DFT-r2SCAN run on cobalt nitride (Co2N) (space group No. 60) finished: abs(CQ) for N = 0.288 MHz, maximum nitrogen nuclear quadrupole resonance (NQR) frequency = 0.251 MHz
DFT-r2SCAN run on intermetallic Mg2Pd9Bi (space group No. 123) finished: V/N = 15.9 Å³/atom